crystal	method	d(ad–Te), shortest, most stable site [Å]	elevation above the unadsorbed surface's outermost atom at the energetically lowest site [Å]	q_Bader at the most stable adsorption site [e]	absolute Hirshfeld spin moment of the adatom at its most stable site [μ_B]
single O adatom supported on a MoTe2 monolayer sheet	r2SCAN+rVV10	1.83	1.60	-1.03	0.00